Computed values

According to HSE06, the C_O-H complex near the amorphous Al₂O₃/bixbyite In₂O₃(001) interface (6.2 Å into the bixbyite In2O3 from interface 1) (remark: one site in one model; one charge is only metastable; includes a wider rearrangement of the stack; this method missed its lab check) has an ε(+3/+2) above EV of bixbyite In₂O₃ of 2.92 eV.